First-principles data

formula  system  method  remark  core-level C 1s binding-energy shift (relative to C bonded to 3 H and C in gaseous HNEt2) [eV]
α-cristobalite SiO₂(101) surface with 4.9 single silanol groups per nm²  C atom (in a molecule with no bond to the surface; bonded to 3 H and C; one of 2 alike) of intact adsorbed HNEt2, at a coverage of 0.61/nm²  HSE06 ΔSCF on r²SCAN+rVV10 geometries  not checked against measurements; at best metastable, as a reacted form is lower  -0.05